DFT results

the monoclinic Al2GaP3(010) surface [#9] (outermost layer GaAlP2, subsurface Al2P2) was studied in r²SCAN, where its surface energy equals 0.97 J/m2.
Within r²SCAN, the (110) surface of Zr2Pd2GaBi [I-42d] (ending in Zr2Pd2GaBi over Zr2Pd2GaBi) is found to have a surface energy of 1.63 J/m2.